Simulation summary

* perovskite-type SrTiO3 in which barium replaces 4 of the strontium atoms in 8 formula units, one quasi-random cell, (110) film clamped to the lattice of SrRuO3, space group Ama2: r²SCAN+rVV10 (remark: not checked against measurements; functionals give different space groups; for one orientation of the dopants) maximum displacement of oxygen atoms from their ideal sites 0.05 angstrom
* Ruddlesden-Popper Sr4Ti3O10 with 2 Pb for Sr in 2 formula units, lowest arrangement found, stress-free, space group P-1: r²SCAN+rVV10 (remark: not checked against measurements) maximum displacement of oxygen atoms from their ideal sites 0.36 angstrom
* perovskite-type SrTiO3/SrZrO3 superlattice with (001) interfaces, layers alternately 1 and 3 cation planes thick, stress-free, Pc space group: r²SCAN+rVV10 (remark: not checked against measurements) maximum displacement of oxygen atoms from their ideal sites 0.54 angstrom
* perovskite BaZrO3 with 1 Al for Zr and 1 interstitial H in 8 formula units, lowest arrangement found, stress-free, space group Pm: r²SCAN+rVV10 (remark: not checked against measurements; its symmetry isn't settled) maximum displacement of oxygen atoms from their ideal sites 0.20 angstrom, mean hydrogen–ligand distance 0.985 angstrom, min. H bond length 0.985 angstrom, H-site ECoN 1